Simulation summary

With r2SCAN meta-GGA, we obtain for BaMg₂Si₂ in I4/mmm, no. 139 an average imaginary part of the interband relative permittivity (800–2500 nm) of 11.